According to PBEsol, V3Nb2Ge (space group R-3m) has a calculated electronic band gap of 0.00 eV.

According to HSE06, Ga2ZnSe4 (space group P21/m) has a calculated electronic band gap of 1.80 eV. In the lab, Ga2ZnSe4 (phase not stated) shows a band gap of 2.2 eV (298 K, approximate).